Calculated properties

An O atom (neighbours Ga at 1.84 Å (which has 4 O), Ga at 1.93 Å (5 O), In at 2.11 Å (5 O); 2.54 Å from the defect) at an O vacancy holding one H (charge +1; as H on metal; the missing O was bonded to 1 In, 1 Ga and 1 Zn; nearest metals Zn at 1.9 Å, In at 2.2 Å, Zn at 2.7 Å, Ga at 2.9 Å and In at 3.2 Å) in amorphous InGaZnO₄ with a low mass density of 5.24 g cm⁻³ was studied in r2SCAN meta-GGA (remark: such values missed their lab check; a learned potential made the glass), where its ¹⁷O quadrupolar coupling constant C_Q equals 3.55 MHz and its electric-field-gradient (EFG) asymmetry η equals 0.22.